First-principles data

| Crystal | Symmetry | Case | Functional | Remark | Result |
|---|---|---|---|---|---|
| GaSnBi | - | film, in (110) orientation,, approximately 12 Å thick, with Al on the outermost Ga sites | vdW-DF | doubtful | density of states N(E) averaged over approximately EF ± 0.2 eV 0.467 states/eV per atom |
| half-Heusler ZrPdGe(110) surface | - | 6.5-Å-thick slab | DFT (LDA) | - | work function Φ 4.3 eV |
| SrTl3(111) surface | Pm-3m | 16.9-Å-thick slab | vdW-DF3-opt1 | doubtful: the cells may differ in a second way, such as a distortion that only some of them made, so their differences needn't come from the stated change | density of states N(E) averaged over approximately EF ± 0.2 eV 0.669 states/eV per atom |
| MgRhPdGa | F-43m | neutral Mg vacancy, 32-atom cell | DFT (LDA) | - | density of states N(E) averaged over approximately EF ± 0.4 eV 0.299 states/eV per atom |
| CaNiIn2 | - | film, in (001) orientation,, approximately 8 Å thick, with Sn on the outermost In sites | DFT-PBEsol | - | density of states N(E) averaged over approximately EF ± 0.2 eV 0.687 states/eV per atom |
| FrBrCl3 | P1 | neutral missing Cl atom (V_Cl) (site 1 of 6), periodic cell with 30 atoms | DFT-HSE06 | - | calculated max. energy gap near EF 2.315 eV; calculated ε(lowest unoccupied) − ε(highest occupied) 2.315 eV; total spin magnetic moment of the cell 1 Bohr magnetons; maximum local spin moment 0.504 Bohr magnetons |
| ScRh2PtB | P4/mmm | neutral Pt-on-Rh antisite, 30-atom cell, from the pure elements | r2SCAN+SOC | doubtful: it includes the strain energy of another functional's geometry | formation energy 0.5 eV |
| La2Pd4ZnAl3 | C222 | neutral missing La atom (V_La), 30 atoms per supercell, pure elements as reference | DFT-r2SCAN | - | formation energy 3.7 eV |
| CaNbPd6 | P4/mmm | Mg substituting for Ca, 1 in 4 | BEEF-vdW | - | density of states N(E) averaged over approximately EF ± 0.4 eV 0.419 states/eV per atom |
| Pd2AuBi | - | film, in (110) orientation,, approximately 9 Å thick, with Cu on the outermost Au sites | DFT-HSE06 | - | work function Φ 4.5 eV |
| InGaTe2 | P-3m1 | 2D slab, number of layers: 2 | r2SCAN+D3(BJ) | - | ionization energy 5.2 eV |
| FeIr4Rh3 | C2/m | - | PET-OMat-S (machine-learned potential) | - | lowest optical phonon frequency at Γ (imaginary shown as negative) 79.64 cm⁻¹ |
| ZrNi3Zn2(10-10) surface | P-3m1 | 3.6-Å-thick slab | DFT-HSE06 | doubtful: it includes the strain energy of another functional's geometry | E_surf 1.7 J m⁻² |
| Hf4NbS10 | C2/m | - | r2SCAN+D3(BJ) | - | lattice constant a 13.30 Å; b-axis length 3.571 Å; c 13.72 Å |
| HfNbSeTe3 | Pm | neutral Nb-on-Te antisite defect (Nb_Te) (site 2 of 3), periodic cell with 24 atoms | vdW-DF-C09 | - | density of states N(E) averaged over approximately EF ± 0.4 eV 0.501 states/eV per atom |
| Fr2MnCl4 | I4/mmm | - | DSH | - | calculated max. energy gap near EF 7.168 eV; calculated ε(lowest unoccupied) − ε(highest occupied) 7.168 eV; maximum local spin moment 4.661 Bohr magnetons |
| CaPtZnAl2(100) surface | I4mm | 12.4-Å-thick slab | DFT (LDA) | - | calculated band gap Eg 0.0 eV |
| YSc2In2N5 | I4/mmm | - | DFT-PBEsol | - | lowest optical phonon frequency at Γ (imaginary shown as negative) 94.16 cm⁻¹ |
| Rb5NaO2Te | P4/mmm | neutral missing Rb atom (V_Rb) (14-fold site), 36 atoms per supercell, pure elements as reference | DFT-r2SCAN | - | formation energy 2.2 eV |
| Sb2SSeI2 | Pm | neutral Se-on-I antisite (3-fold site), 24-atom cell, from the pure elements | rVV10 | - | formation energy 1.3 eV |
| Y3InN2 | P63/mmc | - | HSE12s | - | density of states N(E) averaged over approximately EF ± 0.4 eV 0.292 states/eV per atom |
| WRh8(100) surface | I4/mmm | 8.1-Å-thick slab | r2SCAN+D3(BJ) | - | E_surf 3.2 J m⁻² |
| SrLaAu3 | Cmcm | (001) surface, 9.1 Å film | DFT-HSE06 | doubtful: it includes the strain energy of another functional's geometry | E_surf 0.8 J m⁻² |
| HgPb2Br4 | C2/m | - | DFT-PBEsol | - | harmonic mean of the directional hole effective masses 0.319 mₑ; Hill-averaged shear modulus GH 4.67 GPa; E_Hill 12.14 GPa; ν (Hill average) 0.300; polycrystalline longitudinal sound velocity 1.643 km/s |